Simulation summary

We ran MACE-MPA-0 (machine-learned potential) on CoMnSi in P-62m and found that its elastic stiffness c44 is 134.9 GPa, its νH is 0.300, its polycrystalline longitudinal elastic wave velocity vl is 6.179 km s⁻¹, its aggregate shear-wave velocity VS is 3.305 km s⁻¹ and its θD from the mean sound velocity is 482.8 K.

We ran PET-OMat-S (machine-learned potential) on CHfN3Zr3 in P4/mmm and found that its elastic stiffness c44 is 127.2 GPa, its νH is 0.239, its polycrystalline longitudinal elastic wave velocity vl is 7.148 km s⁻¹, its aggregate shear-wave velocity VS is 4.186 km s⁻¹ and its θD from the mean sound velocity is 599.6 K.

We ran PET-MAD-S 1.6 (machine-learned potential) on BeMg2Te5Zn2 in I-4m2 and found that its elastic stiffness c44 is 26.07 GPa, its νH is 0.289, its polycrystalline longitudinal elastic wave velocity vl is 3.893 km s⁻¹, its aggregate shear-wave velocity VS is 2.122 km s⁻¹ and its θD from the mean sound velocity is 228.8 K.

When CsAuO in I4/mmm is calculated with PET-OMAD-S (machine-learned potential), the elastic stiffness c44 is 5.21 GPa, the νH is 0.333, the polycrystalline longitudinal elastic wave velocity vl is 2.299 km s⁻¹, the aggregate shear-wave velocity VS is 1.149 km s⁻¹ and the θD from the mean sound velocity is 129.7 K.

We ran PET-OMat-S (machine-learned potential) on PdSn3Sr in I4mm and found that its elastic stiffness c44 is 13.87 GPa, its νH is 0.379, its polycrystalline longitudinal elastic wave velocity vl is 3.327 km s⁻¹, its aggregate shear-wave velocity VS is 1.467 km s⁻¹ and its θD from the mean sound velocity is 164.2 K.

We ran MACE-MPA-0 (machine-learned potential) on BiCu2MnSe4 in I-42m and found that its elastic stiffness c44 is 4.96 GPa, its νH is 0.424, its polycrystalline longitudinal elastic wave velocity vl is 3.037 km s⁻¹, its aggregate shear-wave velocity VS is 1.104 km s⁻¹ and its θD from the mean sound velocity is 126.9 K.

When CdS (hexagonal, P63mc) is measured, the Poisson's ratio is 0.38 (polycrystal, 293 K). We ran Stillinger-Weber (force field) on CdS in P42/mnm and found that its elastic stiffness c44 is 32.01 GPa and its νH is 0.283.

When Ba3S4Zn in R-3c is calculated with MACE-MPA-0 (machine-learned potential), the elastic stiffness c44 is 18.96 GPa, the νH is 0.266, the polycrystalline longitudinal elastic wave velocity vl is 3.924 km s⁻¹, the aggregate shear-wave velocity VS is 2.216 km s⁻¹ and the θD from the mean sound velocity is 236.4 K.

We ran PET-OMAD-S (machine-learned potential) on CdPSSc in R3m and found that its elastic stiffness c44 is 6.79 GPa, its νH is 0.428, its polycrystalline longitudinal elastic wave velocity vl is 4.591 km s⁻¹, its aggregate shear-wave velocity VS is 1.631 km s⁻¹ and its θD from the mean sound velocity is 188.9 K.

We ran LDA on Co5Zr in F-43m and found that its elastic stiffness c44 is 95.95 GPa, its maximum site-projected spin moment is 1.627 μ_B, its MAE (positive for easy axis) is 0.000 meV per atom, its magneto-crystalline anisotropy energy (MAE) per volume (positive values favour an easy axis) is 0.000 MJ/m³, its orbital part of the moment on the most strongly magnetic element is 0.073 μ_B and its νH is 0.329.

When BeHg2Se2Te in P3m1 is calculated with GGA-PBEsol, the elastic stiffness c44 is 17.53 GPa, the νH is 0.340, the polycrystalline longitudinal elastic wave velocity vl is 3.290 km s⁻¹, the aggregate shear-wave velocity VS is 1.621 km s⁻¹ and the θD from the mean sound velocity is 181.8 K.

When Al2Mo5Ti in P-4m2 is calculated with SevenNet-l3i5 (machine-learned potential), the elastic stiffness c44 is 64.47 GPa, the νH is 0.352, the polycrystalline longitudinal elastic wave velocity vl is 6.433 km s⁻¹, the aggregate shear-wave velocity VS is 3.076 km s⁻¹ and the θD from the mean sound velocity is 414.3 K.

We ran PET-OMAD-S (machine-learned potential) on CGe3Si3Zr in P3m1 and found that its elastic stiffness c44 is 31.28 GPa, its νH is 0.314, its polycrystalline longitudinal elastic wave velocity vl is 5.829 km s⁻¹, its aggregate shear-wave velocity VS is 3.036 km s⁻¹ and its θD from the mean sound velocity is 374.8 K.

We ran PET-MAD-S 1.6 (machine-learned potential) on Br6PdSr in R-3m and found that its elastic stiffness c44 is 18.52 GPa, its νH is 0.084, its polycrystalline longitudinal elastic wave velocity vl is 2.251 km s⁻¹, its aggregate shear-wave velocity VS is 1.518 km s⁻¹ and its θD from the mean sound velocity is 153.6 K.

We ran SG4 on CaSb2Zn in I4/mmm and found that its elastic stiffness c44 is 23.24 GPa, its νH is 0.254, its polycrystalline longitudinal elastic wave velocity vl is 3.744 km s⁻¹, its aggregate shear-wave velocity VS is 2.150 km s⁻¹ and its θD from the mean sound velocity is 245.3 K.

We ran PET-OMAD-S (machine-learned potential) on Rh3Ru5 in I-4m2 and found that its elastic stiffness c44 is 227.0 GPa, its νH is 0.229, its polycrystalline longitudinal elastic wave velocity vl is 6.734 km s⁻¹, its aggregate shear-wave velocity VS is 3.992 km s⁻¹ and its θD from the mean sound velocity is 554.3 K.

When Na3Ba3As2Bi in P-62m is calculated with MACE-MPA-0+D3(BJ) (machine-learned potential), the elastic stiffness c44 is 23.90 GPa, the νH is 0.209, the polycrystalline longitudinal elastic wave velocity vl is 3.220 km s⁻¹, the aggregate shear-wave velocity VS is 1.954 km s⁻¹ and the θD from the mean sound velocity is 204.4 K.

We ran MEAM (force field) on CoNi5 in P4/mmm and found that its elastic stiffness c44 is 128.4 GPa, its νH is 0.292, its polycrystalline longitudinal elastic wave velocity vl is 5.993 km s⁻¹, its aggregate shear-wave velocity VS is 3.250 km s⁻¹ and its θD from the mean sound velocity is 486.2 K.

When IrRu3Zr2 in R-3m is calculated with PET-OMat-S (machine-learned potential), the elastic stiffness c44 is 75.66 GPa, the νH is 0.348, the polycrystalline longitudinal elastic wave velocity vl is 5.360 km s⁻¹, the aggregate shear-wave velocity VS is 2.586 km s⁻¹ and the θD from the mean sound velocity is 338.7 K.

When ScSiTe3 in P-31m is calculated with PET-OMAD-S+D3(BJ) (machine-learned potential), the elastic stiffness c44 is 22.23 GPa and the νH is 0.242.

We ran MACE-MPA-0 (machine-learned potential) on Al2O6ScY in P-3m1 and found that its elastic stiffness c44 is 136.4 GPa, its νH is 0.287, its polycrystalline longitudinal elastic wave velocity vl is 8.315 km s⁻¹, its aggregate shear-wave velocity VS is 4.541 km s⁻¹ and its θD from the mean sound velocity is 671.7 K.

We ran MACE-MPA-0 (machine-learned potential) on LaPt2Zn2 in I4/mmm and found that its elastic stiffness c44 is 21.55 GPa, its νH is 0.393, its polycrystalline longitudinal elastic wave velocity vl is 3.305 km s⁻¹, its aggregate shear-wave velocity VS is 1.387 km s⁻¹ and its θD from the mean sound velocity is 172.6 K.

We ran SevenNet-0+D3(BJ) (machine-learned potential) on CF2Sc2 in R-3m and found that its elastic stiffness c44 is 51.25 GPa and its νH is 0.286.

We ran SevenNet-0+D3(BJ) (machine-learned potential) on GaIn6N8Sc in P3m1 and found that its elastic stiffness c44 is 41.71 GPa, its νH is 0.338, its polycrystalline longitudinal elastic wave velocity vl is 5.530 km s⁻¹, its aggregate shear-wave velocity VS is 2.734 km s⁻¹ and its θD from the mean sound velocity is 370.5 K.

We ran MACE-MPA-0 (machine-learned potential) on Cu12FeIn3 in P4/mmm and found that its elastic stiffness c44 is 63.01 GPa, its νH is 0.342, its polycrystalline longitudinal elastic wave velocity vl is 4.407 km s⁻¹, its aggregate shear-wave velocity VS is 2.160 km s⁻¹ and its θD from the mean sound velocity is 300.8 K.

When Fe2NiB3 in R32 (on the lattice of Fe2RuB3) is calculated with PET-OMat-S (machine-learned potential), the elastic stiffness c44 is 147.4 GPa, the νH is 0.358, the polycrystalline longitudinal elastic wave velocity vl is 6.272 km s⁻¹, the aggregate shear-wave velocity VS is 2.949 km s⁻¹ and the θD from the mean sound velocity is 477.8 K.

When FePd5Sb in P4/mmm is calculated with MACE-MPA-0 (machine-learned potential), the elastic stiffness c44 is 73.57 GPa, the νH is 0.329, the polycrystalline longitudinal elastic wave velocity vl is 4.540 km s⁻¹, the aggregate shear-wave velocity VS is 2.293 km s⁻¹ and the θD from the mean sound velocity is 298.9 K.

When Al2Ga2N3P in R3m is calculated with PET-MAD-S 1.6 (machine-learned potential), the elastic stiffness c44 is 74.77 GPa, the νH is 0.285, the HV (empirical estimate) is 12.12 GPa, the polycrystalline longitudinal elastic wave velocity vl is 7.846 km s⁻¹, the aggregate shear-wave velocity VS is 4.299 km s⁻¹ and the θD from the mean sound velocity is 611.1 K.

We ran MACE-MPA-0 (machine-learned potential) on NbWCo8 in P4/m and found that its elastic stiffness c44 is 141.9 GPa, its νH is 0.292, its polycrystalline longitudinal elastic wave velocity vl is 5.925 km s⁻¹, its aggregate shear-wave velocity VS is 3.213 km s⁻¹ and its θD from the mean sound velocity is 468.3 K.

We ran PET-OMAD-S (machine-learned potential) on Al4BiGaP4 in R3m and found that its elastic stiffness c44 is 29.69 GPa, its νH is 0.302, its polycrystalline longitudinal elastic wave velocity vl is 5.467 km s⁻¹, its aggregate shear-wave velocity VS is 2.910 km s⁻¹ and its θD from the mean sound velocity is 344.2 K.

We ran PET-MAD-S 1.6 (machine-learned potential) on AlYZn2 in P63/mmc (with the lattice vectors of YPd2Al) and found that its elastic stiffness c44 is 48.61 GPa, its νH is 0.276, its polycrystalline longitudinal elastic wave velocity vl is 4.638 km s⁻¹, its aggregate shear-wave velocity VS is 2.581 km s⁻¹ and its θD from the mean sound velocity is 322.1 K.

We ran MACE-MPA-0 (machine-learned potential) on TiMn2Ga in P4/mmm and found that its elastic stiffness c44 is 99.60 GPa, its νH is 0.284, its polycrystalline longitudinal elastic wave velocity vl is 5.348 km s⁻¹, its aggregate shear-wave velocity VS is 2.937 km s⁻¹ and its θD from the mean sound velocity is 409.8 K.